DFT results

Q: What does HSE03 give for a Cd-on-Ga substitution (CdGa) in GaIn3Se3S [No. 156] (substitution level 1/4)?
A: The calculated maximum bandgap in the neighbourhood of the Fermi energy is 0.651 eV and the calculated HOMO-LUMO energy gap ΔEHL is 0.000 eV.

Q: What does MACE-MPA-0 (machine-learned potential) give for the (10-10) facet of anti-CdI2-type dititanium oxide (film 7.7 angstroms in thickness)?
A: The specific surface energy is 2.1 J/m².

Q: What does PBE give for Cd6S4TeSe [No. 21]?
A: The volumetric mass density is 4.959 g/cc, the mean nearest-neighbour distance is 2.610 Å, the a-axis length is 6.092 Å, the unit-cell parameter b is 18.21 Å, the unit-cell edge length c is 6.092 Å and the average nearest-neighbor distance around Se (CN = 4) is 2.676 Å.

Task: estimate the PET-OMAD-S+D3(BJ) (machine-learned potential) result for BiSbSe3 [No. 160].
Answer: softest optical mode frequency at q = 0 (negative if unstable) 51.99 cm^-1